[optB88-vdW//rev-vdW-DF2] reaction Ni(CO)4* → Ni(CO)3* + CO* on Al/Ni-terminated NiAl(110) precovered with 2.1 C2H5 per nm², surface cell area 0.94 nm² (remark: the same calculation in rev-vdW-DF2 missed its lab check on clean surfaces' barriers; no saddle was found on the path; it binds differently on the clean surface): change in peak energy of the proposed reaction pathway from the clean surface, both referenced to the gas phase = -1.10 eV
[RPBE//rev-vdW-DF2] the reaction IrF6* → IrF5* + F* on Ir(111) precovered with 11.6 Al per nm², 1.03 nm² cell (remark: the surface itself rearranges; the search may have missed a lower arrangement of the layer; no saddle was found on the path; it binds differently on the clean surface; further bonds break past the saddle): change in peak energy of the proposed reaction pathway from the clean surface, both referenced to the gas phase = -4.92 eV
[r2SCAN+rVV10//rev-vdW-DF2] surface reaction RuO2_ads → RuO_ads + O_ads on Ru(0001) with 15.7 × 10¹⁴ cm⁻² of preadsorbed Si, surface cell area 1.02 nm² (remark: the same calculation in rev-vdW-DF2 missed its lab check on clean surfaces' barriers; the layer is metastable; the clean surface was searched harder than the layer; no saddle was found on the path; the top lies below the separated reactants or products): change in peak energy of the proposed reaction pathway from the clean surface, both referenced to the gas phase = -2.08 eV
[rev-vdW-DF2] the reaction MoF6* → MoF5* + F* on Mo(110) precovered with 10.7 H per nm², 1.12 nm² cell (remark: this method missed its lab check on clean surfaces' barriers; the barrier may be too low, as DFT didn't follow the whole path; no saddle was found on the path; it binds differently on the clean surface; the clean surface's value is doubtful): change in peak energy of the proposed reaction pathway from the clean surface, both referenced to the gas phase = -0.22 eV